Calculated properties

1. low-density a-InGaZnO$_{4}$ model with ρ = 4.75 g·cm⁻³, O atom (bonded to 2 In and 1 Zn; 3.91 Å from the defect) at an O vacancy (charge +2; the missing O was bonded to 2 In and 1 Ga; nearest metals In at 2.1 Å, In at 2.3 Å, Ga at 2.7 Å, Ga at 3.3 Å and Ga at 3.9 Å): r²SCAN (remark: such values missed their lab check; a learned potential made the glass) C_Q(¹⁷O) 4.01 MHz, η$_{Q}$ 0.62